| Formula | Symmetry | System | Theory | Remark | Result | measured |
|---|---|---|---|---|---|---|
| jadeite (NaAlSi2O6) | C2/c | -0.75% biaxial strain in the (001) plane | r2SCAN | - | elastic strain energy 1.221 meV per atom; half-trace of the in-plane stress tensor (compression negative) -2.267 GPa | - |
| AlAsO4 | P3221, No. 154 | on the lattice of AlPO4 | rSCAN | doubtful | orientationally averaged effective hole mass (harmonic average) 4.212 m_e | - |
| InSn | C2/m, No. 12 | on the lattice of AgIn | WC | - | density of states within about 0.2 eV of the Fermi energy 0.450 states/eV per atom | - |
| AlGaY4As6 | P3m1, No. 156 | - | MACE-MPA-0 (machine-learned potential) | - | cell volume per atom 30.6 A^3/atom | - |
| gamma′-Fe4C | Pm-3m, No. 221 | - | PBE | - | density of states within about 0.2 eV of the Fermi energy 0.988 states/eV per atom; spin polarization near the Fermi level -73.38 %; highest spin magnetic moment among all atomic sites 3.007 Bohr magnetons | - |
| CdPbTe2 | P3m1, No. 156 | - | PBEsol | - | computed min. direct gap 1.291 eV | - |
| AsI3 | R-3, No. 148 | +1% uniaxial strain along [1-100] | rev-vdW-DF2 | - | computed min. direct gap 1.938 eV | - |
| Bi2MnO4 | P4/ncc, No. 130 | - | r2SCAN | - | highest spin magnetic moment among all atomic sites 4.360 Bohr magnetons | - |
| SnSrLi2S4 | I-42m, No. 121 | - | HSE06@PBE | - | computed band gap 3.56 eV | band gap = 3.1 eV (tetragonal) |
| VNbO5 | Cm, No. 8 | -1.6% biaxial strain in the (001) plane | PBEsol | - | cell volume per atom 12.7 A^3/atom | - |
| rock-salt ZrN | Fm-3m | - | PBE | - | density of states within about 0.2 eV of the Fermi energy 0.336 states/eV per atom; average band velocity magnitude at E_F 10.11 10⁵ m/s; Voigt–Reuss–Hill shear modulus 155.0 GPa; E_Hill 386.0 GPa; elastic tensor component C11 543.0 GPa; elastic tensor component C12 106.8 GPa | shear modulus = 159 GPa (NaCl type), Young's modulus = 510 GPa (fcc), C11 = 471 GPa (rock salt), C12 = 88 GPa (rock salt) |
| Pt2V2O7 | Fd-3m | - | PBE+U | - | a 9.782 Å | - |